DFT results

Formula & Symmetry & Functional & Remark & Result \\
\hline
orthorhombic diantimony trisulfide & - & r2SCAN with spin–orbit coupling & - & S (undoped, τ ∝ 1/DOS, 600 K) -713 μV/K \\
Rh₅Mg₂GeB₂ & P4/mbm, No. 127 & r2SCAN with spin–orbit coupling & The undoped crystal's own electrons and holes change the coefficient by 10 μV/K or more up to 10²⁰ per cm³ at 300 K, up to 10²¹ at 600 K and up to 10²¹ at 900 K, and the second set's often at heavier doping and lower temperature too. Those values hang on the overlap, and on giving electrons and holes the same relaxation time. r2SCAN can close a real gap & S (undoped, τ ∝ 1/DOS, 300 K) 13 μV/K \\